| Compound | Space group | Method | Result |
|---|---|---|---|
| CuSnP2 | I-42d | r²SCAN | mean Bader charge (Cu) 0.30 e; mean Bader charge (Sn) 0.96 e; mean Bader charge (P) -0.63 e |
| Cs4AsH | C2/c | r2SCAN+rVV10 | mean Bader charge (Cs) 0.65 e; mean Bader charge (As) -1.85 e; mean Bader charge (H) -0.75 e |
| Hf-Ti-Cu-Sn compound HfTiCu2Sn4 | P4mm | r²SCAN | mean Bader charge (Hf) 1.39 e; mean Bader charge (Ti) 1.23 e; mean Bader charge (Cu) -0.36 e; mean Bader charge (Sn) -0.48 e |
| calcium nickel germanide Ca3NiGe3 | C2/m | r²SCAN | mean Bader charge (Ca) 1.35 e; mean Bader charge (Ni) -0.55 e; mean Bader charge (Ge) -1.16 e |